Calculated properties

formula	symmetry	system	method	remark	heat of formation [eV per atom]
Sn3Ge2Se10	C2/m	sheet, 1 layer	PET-OMat-S (machine-learned potential)	doubtful: it includes the strain energy of another functional's geometry	-0.2
Zr6RuInSi	P-6	-	DFT (PBEsol)	-	-0.5
CsRbHg3Sn2S8	P1	-	DFT-LDA	doubtful: it includes the strain energy of another functional's geometry	-0.6
ZrMnZnCu3	R3m	-	DFT (PBEsol)	-	-0.1
ordered Ta1.5Nb0.5Ga	Amm2	-	DFT (r2SCAN)	-	-0.2
Rh4Co	C2/m	-	SevenNet-l3i5 (machine-learned potential)	-	0.0
NaHgF3	R3c	-	hybrid DFT (HSE06)	-	-2.0
Lu2CAt2	P-3m1	-	OFR2	doubtful: it includes the strain energy of another functional's geometry	-1.1
Y4TaN5	I4	-	hybrid DFT (HSE06)	doubtful: it includes the strain energy of another functional's geometry	-1.7
Cu2CrS4	I-42m	-	r2SCAN-L	doubtful: it includes the strain energy of another functional's geometry	-0.5
W2Mo4NbCrC8	Cm	-	DFT (PBEsol)	-	-0.2
In3AlN2AsP	P1	-	DFT (r2SCAN)	-	-0.2
Ir3Pt	R-3m	-	PET-MAD-S 1.6 (machine-learned potential)	-	0.0
TiMnRuAl	F-43m	-	PET-OMat-S (machine-learned potential)	-	-0.5
TiMoN2	P-3m1	-	DFT-LDA	doubtful: it includes the strain energy of another functional's geometry	-1.4
Cd3Mg2ZnSe5Te	Cm	-	DFT (r2SCAN)	-	-0.9
Zr3FeCu	C2/m	-	DFT-LDA	doubtful: it includes the strain energy of another functional's geometry	-0.1
Nb6NiCu	I4/mmm	-	hybrid DFT (HSE06)	doubtful: it includes the strain energy of another functional's geometry	0.1
ordered Al0.125In0.875	P-6m2	-	hybrid DFT (HSE06)	doubtful: it includes the strain energy of another functional's geometry	0.1
Hf3Zr3FeSe2	P31m	-	r2SCAN+rVV10	-	-0.7
CsKZnSn	Ama2	-	r2SCAN+SOC	doubtful: it includes the strain energy of another functional's geometry	-0.2
YCuSi3	P2/m	-	DFT (PBEsol)	-	-0.5
ordered Ga0.4Al0.6Sb0.8P0.2	Cm	-	hybrid DFT (HSE06)	-	-0.3
ordered In0.2Ga0.8P0.2As0.8	R3m	-	DFT-LDA	doubtful: it includes the strain energy of another functional's geometry	-0.3